{"compound": "tantalum trialuminide (Al3Ta)", "space_group": "#139", "system": "(213) surface plane, outer planes as cut: Al/Ta/Al/Al at depths of 0.0/0.4/0.7/1.1 Å, axes: 3.8 × 3.8 × 8.6 Å", "lab value": "Al3Ta (phase not stated): work function 3 eV (1500 K, approximate)", "method": "r2SCAN+rVV10//rev-vdW-DF2", "remark": "not checked against measurements", "work function [eV]": 4.38}
{"compound": "InGaZnO4 (amorphous, low density, 5.24 g/cm³)", "system": "O atom (bonded to 1 In and 2 Ga; 3.35 Å from the defect) at an O vacancy holding two H (charge +2; as one H on metal and a hydroxyl; the missing O was bonded to 2 Ga and 2 Zn; nearest metals Ga at 1.8 Å, Ga at 1.9 Å, Zn at 2.6 Å, Zn at 3.4 Å and Zn at 3.6 Å)", "method": "r²SCAN", "remark": "not checked against measurements; a learned potential made the glass; includes a lasting rearrangement of the glass; without the cell's charged background, about 0.2 eV higher per unit of positive charge; with the core hole its sign may differ", "initial-state O 1s binding-energy shift (relative to its element's mean in the defect-free film) [eV]": 0.33, "initial-state O 1s binding-energy shift (relative to the same atom without the defect) [eV]": 0.05}
{"compound": "180°-twisted (antiparallel) SnSe2 bilayer whose stacking slides from AbC AcB to AbC BaC", "system": "with -2% biaxial strain applied, stacking notation starts at the bottom, capitals mark anions", "method": "rev-vdW-DF2", "remark": "not checked against measurements; sensitive to the choice of valence shells", "energy of a shear domain wall (Frenkel-Kontorova model) [eV/nm]": 0.779, "energy of a tensile domain wall (Frenkel-Kontorova model) [eV/nm]": 1.293, "width of a tensile domain wall (Frenkel-Kontorova model) [nm]": 5.51}
{"compound": "gaseous Ag(CO)⁺", "system": "singlet, cation of: carbonylsilver", "method": "ωB97X-D3(BJ)", "zero-point energy [eV]": 0.189}
{"compound": "antipolar Pbca phase of ZrO2 with 6.25% Ce substitution on the cation sublattice", "system": "coherent with the (001) plane of the polar phase at 0% biaxial strain, in its own most stable orientation, one SQS supercell (Zr30Ce2O64)", "method": "LDA", "remark": "not checked against measurements", "computed band gap (counting any defect levels) [eV]": 2.32}
{"compound": "the gas-phase dissociative electron attachment e⁻ + IrCp(thf) → Ir(thf)⁻ (as loosely held pieces) + Cp", "system": "thf: tetrahydrofuran", "method": "B2GP-PLYP-D3(BJ)//ωB97X-D3(BJ)", "remark": "not checked against measurements; a ground state's spin is unsure", "thermochemical threshold energy at 0 K [eV]": 2.45}
{"compound": "monoclinic HfO2", "space_group": "P21/c", "system": "interstitial C, net spin 1 μB at charge +1 and 0 μB at charge 0", "method": "r²SCAN", "remark": "such values missed their lab check", "relaxation energy (charge +1, from the geometry of charge 0) [eV]": 1.47, "Huang Rhys factor (charge +1, from the geometry of charge 0)": 35, "effective phonon energy (charge +1, along the +1/0 configuration coordinate) [meV]": 37, "relaxation energy (charge 0, from the geometry of charge +1) [eV]": 1.43, "Huang Rhys factor (charge 0, from the geometry of charge +1)": 30, "effective phonon energy (charge 0, along the +1/0 configuration coordinate) [meV]": 43}
{"compound": "clean (110) surface of RuAl", "system": "O atom (in C2H5O; bonded to C, and to Al and Ru of the surface) of reacted Si(OEt)4 (split into C6H15O3Si (on Al and Ru) and C2H5O (on Al and Ru)), θ = 1.00 nm⁻²", "method": "r2SCAN+rVV10", "remark": "other products may be lower", "bond length O-C [Å]": 1.43, "bond length O-Al (to the surface) [Å]": 1.83, "bond length O-Ru (to the surface) [Å]": 2.28, "height above the adsorbate-free surface's top heavy atom [Å]": 1.6}
{"compound": "gaseous CoI(CO)2", "system": "name: dicarbonyliodocobalt", "method": "B2GP-PLYP-D3(BJ)//ωB97X-D3(BJ)", "remark": "not checked against measurements; probably a little low, as the bonds to iodine come out too short", "vertical electron affinity [eV]": 1.01, "anion vertical detachment energy [eV]": 1.65}
{"compound": "amorphous TiO2 with 4.1 OH per nm²", "system": "reaction O-H* + Ru(EtCp)2 → O-Ru(EtCp)* + EtCpH (Ru(EtCp)2 = bis(ethylcyclopentadienyl)ruthenium), 1.46 nm² cell, gas at 10 Pa", "method": "transition-state theory on rev-vdW-DF2//r2SCAN+rVV10", "remark": "not checked against measurements; one patch of a glass that a learned potential made", "Arrhenius activation energy of desorption of the gaseous product (250 °C) [eV]": 1.23, "log10 of the rate constant of desorption of the gaseous product in s⁻¹ (250 °C)": 6.4}
{"compound": "α-quartz silicon dioxide", "space_group": "#154", "system": "N interstitial, spin magnetic moments of 0 and 1 μB in charge states -1 and -2, respectively, metastable in charge state -1", "method": "HISS", "remark": "a lower electronic state was found; one charge is never the lowest (negative U); such values missed their lab check", "relaxation energy (charge -1, from the geometry of charge -2) [eV]": 3.31}
{"compound": "reaction Mo(CH2CHCH2)(Cp)* → Mo(CH2CHCH2)* + (Cp)* on Mo(110)", "method": "optB88-vdW//rev-vdW-DF2", "remark": "the same calculation in rev-vdW-DF2 missed its lab check; close to its periodic image, so may depend on the cell's size; DFT didn't follow the whole path", "activation barrier from the adsorbed reactant [eV]": 0.92}
{"compound": "gas-phase ion-pair formation e⁻ + InMeCl2 → InCl2⁻ + CH3⁺ + e⁻", "method": "B2GP-PLYP-D3(BJ)//ωB97X-D3(BJ)", "remark": "not checked against measurements", "thermochemical threshold energy at 0 K [eV]": 9.04}
{"compound": "clean ruthenium (0001) surface", "system": "reaction SiH3(NiPr2) → SiH3* + NiPr2* (SiH3(NiPr2) = (diisopropylamino)silane) at a full inhibitor layer of butanethiol (bound by BuSH → C4H9S* + ½ H2; 5.7 per nm²), less one molecule per cell,, 10 Pa gas pressure, 1.57 nm² cell", "method": "transition-state theory on rev-vdW-DF2//r2SCAN+rVV10", "remark": "not checked against measurements; from a constrained structure, not a true saddle; the final products' energy is unknown; the inhibitors move aside, over an unknown barrier; with estimated vibrations", "log10 of the net rate per site in s⁻¹, ignoring competing reactions (150 °C)": -28.2, "log10 of the net rate per site in s⁻¹, ignoring competing reactions (250 °C)": -23.0, "log10 of the net rate per site in s⁻¹, ignoring competing reactions (350 °C)": -19.4}
{"compound": "dissociative electron capture by gaseous MoF(NH2) to form the MoF⁻ anion and neutral NH2", "method": "CCSD(T)//ωB97X-D3(BJ)", "remark": "not checked against measurements; a ground state's spin is unsure", "thermochemical threshold energy at 0 K [eV]": 2.62}
{"compound": "reaction Al(iPr-amd)(CH3)2* → Al(iPr-amd)(CH3)* + CH3* on Al-terminated θ-CuAl2(001)", "system": "iPr-amd: N,N'-diisopropylacetamidinate", "method": "rev-vdW-DF2", "remark": "this method puts whole depositions too far uphill", "reaction energy (each species adsorbed separately) [eV]": -0.33}
{"compound": "the aqueous equilibrium [AuCl2(H2O)2]⁺ + Cl⁻ ⇌ [AuCl3(H2O)] + H2O", "method": "PBE0-D3(BJ)/SMD//B3LYP-D4 with no outer waters", "remark": "the same calculation in ωB97M-V/SMD missed its lab check; the method's mean absolute error on like measurements is 8.8 log units", "log10 of the binding constant at 25 °C": 20.3}
{"compound": "gaseous WOF2", "system": "name: difluorooxotungsten", "method": "CCSD(T)//ωB97X-D3(BJ)", "remark": "not checked against measurements", "vertical ionization energy [eV]": 9.35, "adiabatic ionization energy [eV]": 9.27, "vertical electron affinity [eV]": 1.18, "adiabatic electron affinity [eV]": 1.52, "anion vertical detachment energy [eV]": 1.92}
{"compound": "hcp Co", "space_group": "P63/mmc", "system": "Li on Co's site", "method": "PBEsol", "local moment on the solute [μB]": 0.0, "change in the total moment from the defect [μB]": -1.8}
{"compound": "gaseous RhOI", "system": "name: iodooxorhodium", "method": "B2GP-PLYP-D3(BJ)//ωB97X-D3(BJ)", "remark": "not checked against measurements", "vertical ionization energy [eV]": 9.35, "adiabatic electron affinity [eV]": 2.78}
{"compound": "(3-dimethylaminopropyl)dimethylindium adsorbed on bare bixbyite In2O3(111)", "system": "molecular adsorbate, areal density 0.56 nm⁻²", "method": "RPBE-D3//r2SCAN+rVV10", "remark": "not checked against measurements; partly dissociated, with a bond stretched by over 18%; electrons probably enter the slab's conduction band, so it's sensitive to the cell and method; a lower structure may have been missed", "adsorption energy (negative if bound) [eV]": -2.46}
{"compound": "an isolated pair of neutral Rb and Re atoms", "system": "lowest electronic state found, classical scattering by the repulsive part of the potential, by centre-of-mass energy", "method": "scalar-relativistic LDA", "remark": "not checked against measurements", "momentum-transfer cross section (at 100 eV) [Å²]": 4.99, "momentum-transfer cross section (at 300 eV) [Å²]": 3.23, "momentum-transfer cross section (at 1000 eV) [Å²]": 1.84, "momentum-transfer cross section (at 3000 eV) [Å²]": 1.02}
{"compound": "gaseous Ga(NEtMe)3", "system": "name: tris(ethylmethylamido)gallium", "method": "ωB97M-V without VV10//ωB97X-D3(BJ)", "dipole moment [D]": 0.27}
{"compound": "bulk NiCl2", "space_group": "R-3m", "system": "etch reaction NiCl2(s) + iPrOH(g) → NiCl(OiPr)(g) + HCl(g)", "method": "HSE06-D3(BJ)//r2SCAN+rVV10", "remark": "only r2SCAN+rVV10 has a lab check's verdict", "overall reaction energy per atom removed [eV]": 3.23}
{"compound": "gas-phase dissociation SiMe(OMe)⁺ → Si(OMe)⁺ + CH3", "method": "ωB97M-V//ωB97X-D3(BJ)", "remark": "not checked against measurements", "dissociation energy at 0 K [eV]": 1.32}
{"compound": "Al_Ti substitutional defect in the Ti3AlC(001)/m-HfO2(001)/Ti3AlC(001) heterostructure", "system": "in the terminating plane of the electrode at interface 1, site with 4 Al, 1 C and 1 O bonded neighbors, sheet density 7.5×10¹³ cm⁻²", "method": "HSE06", "remark": "one site in one model; run without spin; a hybrid's energy for a metal is a doubtful reference; not checked against measurements", "formation energy at the electrode's Fermi level (against fcc Al and hcp Ti) [eV]": 1.20}
{"compound": "SiMe3(NMe2) adsorbed on bare Cu2O(111)", "system": "molecular adsorbate, areal density 0.81 nm⁻²", "method": "ωB97M-V//r2SCAN+rVV10", "remark": "not checked against measurements; the surface is metastable, as it has a lower form", "adsorption energy (negative if bound) [eV]": -1.92}
{"compound": "H-passivated Si(100)-2×1 with each dimer atom bonded to one H", "system": "reaction SiH3Me → SiH2Me* + H* (opening one of the surface's Si-Si bonds; SiH3Me = methylsilane), supercell area of 1.18 nm²", "method": "HSE06-D3(BJ)//r2SCAN+rVV10", "remark": "not checked against measurements", "reaction energy (from the separated reactants to the adsorbed products) [eV]": -0.38}
{"compound": "wurtzite-type Al0.67Sc0.33N containing Ti at 12.5% of cation sites and charge-balancing cation vacancies at 4.17% of cation sites", "system": "unstressed, disorder represented by a single Al24Sc16Ti6N48 quasirandom cell", "method": "r2SCAN+rVV10", "longitudinal sound speed along c at open circuit [km/s]": 7.83}
{"compound": "a-Ga-Zn-O (cation ratio Ga:Zn = 1:1)", "system": "O atom (neighbours Ga at 1.80 Å (which has 4 O), Ga at 1.86 Å (4 O), Zn at 2.00 Å (4 O); 2.24 Å from the defect) at an O vacancy (charge +1; the missing O was bonded to 1 Ga and 2 Zn; nearest metals Zn at 1.6 Å, Zn at 2.0 Å, Ga at 2.8 Å, Ga at 3.2 Å and Ga at 3.4 Å)", "method": "HSE06 on r2SCAN geometries", "remark": "not checked against measurements; a learned potential made the glass; this form is never the stable one in HSE06", "isotropic ¹⁷O hyperfine coupling [MHz]": -52.7, "principal ¹⁷O hyperfine value (smallest in size) [MHz]": -46.1, "principal ¹⁷O hyperfine value (middle in size) [MHz]": -46.1, "principal ¹⁷O hyperfine value (largest in size) [MHz]": -65.9}
{"compound": "neutral loss of H2O on electron ionization of gaseous GaCl(OH2) (products: GaCl⁺ + H2O + 2 e⁻)", "method": "CCSD(T)//ωB97X-D3(BJ)", "remark": "not checked against measurements", "thermochemical threshold energy at 0 K [eV]": 10.20}
{"compound": "a-In-Zn-O (cation ratio In:Zn = 1:3)", "system": "In atom (neighbours O at 2.12, 2.12, 2.13, 2.16 and 2.30 Å; nearest metal Zn at 2.86 Å; 4.74 Å from the defect) at an O vacancy (charge +1; the missing O was bonded to 2 In and 2 Zn; nearest metals Zn at 1.8 Å, Zn at 2.3 Å, In at 2.4 Å, In at 2.6 Å and Zn at 2.8 Å)", "method": "r²SCAN", "remark": "not checked against measurements; a learned potential made the glass; it may ionize in a larger cell; this method's Ga and In couplings were 30 to 70% too small in two measured radicals; the isotropic part lacks core polarization; this form is never the stable one in HSE06", "isotropic ¹¹⁵In hyperfine coupling [MHz]": 200, "principal ¹¹⁵In hyperfine value (smallest in size) [MHz]": 198, "principal ¹¹⁵In hyperfine value (middle in size) [MHz]": 199, "principal ¹¹⁵In hyperfine value (largest in size) [MHz]": 203}